Simulation summary

tetragonal cadmium aluminum telluride (CdAl2Te4) [#97] | AM05 | density of states within about 0.2 eV of the Fermi energy: 0.222 states/eV per atom
tetragonal MgIrGa intermetallic [#107], +1% biaxial strain in the (001) plane | r2SCAN meta-GGA (remark: without LO-TO splitting) | highest Γ-point phonon frequency: 325 cm-1
rhombohedral Cd2Be2S3Se [#160], -0.5% uniaxial strain along [1-100] | DFT (PBEsol) (remark: without LO-TO splitting) | highest Γ-point phonon frequency: 611 cm-1
tetragonal potassium copper carbide (KCuC2) [#123] | AFQMC | cohesive energy Ec: 4.672 eV atom⁻¹
monoclinic silver lithium magnesium oxide (AgLiMgO2) [#12], on the lattice of KLiMgO2 | HSE06 hybrid DFT | average distance from each atom to its closest neighbor: 2.012 Å | avg. NN distance at the Ag site (18 neighbors): 3.172 Å
AlB2-type zirconium diboride, -0.5% biaxial strain in the (10-10) plane | MACE-MPA-0 (machine-learned potential) (remark: without LO-TO splitting) | highest Γ-point phonon frequency: 726 cm-1
In3Al2AsSb4 [R3m] | r2SCAN+SOC | formation energy: -0.28 eV atom⁻¹
ZrTaFe2 [P4/mmm] | PBEsol+DMFT | largest screened d-shell local moment in the paramagnetic phase: 0.608 μB | largest equal-time local magnetic moment of any d shell: 1.792 μB | mass enhancement factor: 1.904
trigonal CdZn3S2Se2 [#156] | Stillinger-Weber (force field) | min. optical phonon freq. at Γ (imag. as negative): 55.30 cm-1
orthorhombic TiTa2W3 intermetallic [#38] | TPSS (remark: doubtful: it includes the strain energy of another functional's geometry) | formation energy: -0.04 eV atom⁻¹
rhombohedral Ti3Mg2 intermetallic [#166], -2.4% biaxial strain in the (0001) plane, other dimensions held | MACE-MPA-0 (machine-learned potential) | total energy per atom referenced to zero strain: 10.90 meV atom⁻¹ | ⟨σ∥⟩ (tension positive): -4.156 GPa
tetragonal magnesium mercury telluride (MgHg3Te4) [#115] | PBEsol+D3(BJ) | min. optical phonon freq. at Γ (imag. as negative): 14.99 cm-1
cooperite (platinum(II) sulfide), -1.5% biaxial strain in the (100) plane | GFN1-xTB (tight binding) | min. optical phonon freq. at Γ (imag. as negative): 76.61 cm-1
trigonal strontium iron antimonide (SrFe2Sb2) [#164] | DFT (PBEsol) | polycrystalline shear wave velocity: 1.687 km/s | Debye temperature from elastic constants: 198.7 K
trigonal cobalt aluminum silicide (Co2Al2Si) [#164], +2% uniaxial strain along [0001] | r2SCAN+rVV10 | cell volume per atom: 12.8 A^3/atom
two-layer pseudowollastonite (calcium metasilicate), +1% biaxial strain in the (001) plane | r2SCAN meta-GGA | longest O–neighbour distance in the first coordination sphere: 1.669 Å | lattice strain perpendicular to the (001) planes: -0.843 %